## SnSi5Ge6 (Pm, no. 6), neutral Ge_Si defect (site 4 of 5), vs. pure elements, 24 atoms/cell
DFT-PBEsol results
remark: doubtful: it includes the strain energy of another functional's geometry
E_f: -0.04 eV

## CdZnP2S6 (C2, no. 5), neutral P_S defect (site 2 of 3), vs. pure elements, 30 atoms/cell
PBE+D3(BJ) results
E_f: 2.10 eV

## TaMo3S6Te2 (P-6m2, no. 187), neutral V_S defect (site 2 of 3), vs. pure elements, 36 atoms/cell
DFT (LDA) results
remark: doubtful: it includes the strain energy of another functional's geometry
E_f: 3.38 eV

## Cu2InGaO4 (C2/m), neutral In vacancy, 32-atom cell, from the pure elements
DFT (r2SCAN) results
remark: doubtful
E_f: 5.05 eV

## W2MoSi6 (C222, no. 21), neutral Si_W defect, vs. pure elements, 36 atoms/cell
DFT-PBE results
remark: doubtful: it includes the strain energy of another functional's geometry
E_f: 4.33 eV

## PbHCl (P63/mmc, no. 194), neutral V_H defect, vs. pure elements, 24 atoms/cell
DFT (r2SCAN) results
remark: doubtful: it includes the strain energy of another functional's geometry
E_f: -0.19 eV

## GeSi2N4 (R3m, no. 160), neutral Si_Ge defect (6-fold site), vs. pure elements, 28 atoms/cell
PBE+D3 results
remark: doubtful: it includes the strain energy of another functional's geometry
E_f: -3.09 eV

## Ga5AlN5P (R3), neutral N vacancy (site 3 of 3), 24-atom cell, from the pure elements
DFT-PBEsol results
E_f: 3.66 eV

## ZrSe3 (P21/m, no. 11), neutral V_Zr defect, zirconium-rich, 32 atoms/cell
DFT (LDA) results
remark: doubtful: it includes the strain energy of another functional's geometry
E_f: 6.82 eV

## NiAs-type PtBi, neutral V_Pt defect, bismuth-rich, 48 atoms/cell
MACE-MPA-0 (machine-learned potential) results
E_f: 0.07 eV

## fcc Co, neutral V_Co defect, vs. pure elements, 27 atoms/cell
DFT (r2SCAN) results
E_f: 1.73 eV
expt.: Co (fcc, Fm-3m): vacancy formation energy 1.25 eV (polycrystal, 833 to 1333 K, inferred from quenched-in internal friction, attribution to single vacancies uncertain, quenching)

## nickeline (NiAs), neutral Ni_As defect, nickel-rich, 32 atoms/cell
MACE-MPA-0 (machine-learned potential) results
E_f: 0.95 eV

## TiSi (Cmmm, no. 65), neutral Si_Ti defect, titanium-rich, 32 atoms/cell
PET-OMat-S (machine-learned potential) results
E_f: 2.37 eV

## zincblende ZnSe, neutral V_Zn defect, zinc-rich, 32 atoms/cell
PET-OMat-S+D3(BJ) (machine-learned potential) results
E_f: 3.14 eV

## Ruddlesden–Popper Ba3Zr2O7, neutral V_Ba defect (9-fold site), vs. pure elements, 24 atoms/cell
DFT-PBEsol results
E_f: 8.63 eV

## HfZrSi2O8 (I-4m2, no. 119), neutral Zr_Si defect (site 1 of 2), vs. pure elements, 36 atoms/cell
DFT-PBE results
remark: doubtful: it includes the strain energy of another functional's geometry
E_f: 1.81 eV